First-principles data

With r2SCAN on r2SCAN+rVV10 geometries, we obtain for an O atom (bonded to Ru, and to Hf of the surface) of intact adsorbed RuO4 on hydroxylated m-HfO2(-111) with 2.3 terminal OH, 2.3 bridging OH and 2.3 H2O per nm² (coverage 0.76 × 10¹⁴ cm⁻²) (remark: a bond of the surface opens; less sure, as electrons probably drifted into a level that the hole pulls down) a net Bader charge of the core-ionized oxygen atom, core-hole charge included of -0.61 e and an adsorbate Bader electron gain in the core-hole state (overstates charge transfer) of 0.50.